cubic Ga1 Mn1 Rh2 [Fm-3m, #225]; r2SCAN+rVV10; average DOS within approximately ±0.4 eV of the Fermi level: 0.585 states/eV per atom; spin polarization around the Fermi energy: 61.75 %; largest atomic spin magnetic moment: 3.820 μ_B
orthorhombic Mo1 S2 Se2 Ta1 [Pmc2_1, #26]; r2SCAN+rVV10; average DOS within approximately ±0.4 eV of the Fermi level: 0.469 states/eV per atom
cubic Mg2 Sc1 Zn1 [F-43m, #216]; DFT-HSE06; average DOS within approximately ±0.4 eV of the Fermi level: 0.350 states/eV per atom
tetragonal Au7 Ge2 In1 [I4/mmm, #139], nickel dopant on a gold site (4-fold site), with 14.3% nickel; BLYP; average DOS within approximately ±0.4 eV of the Fermi level: 0.465 states/eV per atom